1. wurtzite ZnSe, biaxially strained by -1.5% in the (0001) plane: LDA reciprocal of the direction-averaged inverse hole effective mass 0.236 mₑ; vs experimental value: unstrained ZnSe (zincblende, F-43m): hole mass 0.6 m_e (300 K)
2. Li7Mn4RhO12 (lithium manganese rhodium oxide) [C2]: r²SCAN reciprocal of the direction-averaged inverse hole effective mass 3.410 mₑ, maximum local spin moment 3.650 Bohr magnetons
3. CsSrBr3 (cesium strontium bromide) [Cm]: PBEsol (remark: doubtful) reciprocal of the direction-averaged inverse hole effective mass 1.676 mₑ
4. W3MoS2Se6 [P3m1], biaxially strained by -0.8% in the (0001) plane: LDA reciprocal of the direction-averaged inverse hole effective mass 1.036 mₑ